First-principles data

Crystal	Space group	Theory	Result
GeTeBr	C2/m	r²SCAN+rVV10	minimum germanium–bromine bond distance d_min 2.40 angstrom; d_NN(Te–Te) 2.77 angstrom
Cs3CeAc3S8	R-3m	r²SCAN+rVV10	minimum cerium–sulfur bond distance d_min 2.76 angstrom; minimum actinium–sulfur bond distance d_min 2.98 angstrom; minimum cesium–sulfur bond distance d_min 3.54 angstrom